Within r2SCAN+U, triclinic F6 Mn1 Tl1 (space group P-1) is found to have a volume per atom of 13.9 A^3/atom.
Within HSE06, monoclinic Al1 Cd2 F8 K1 (space group P2/m) is found to have a computed band gap Eg of 5.70 eV.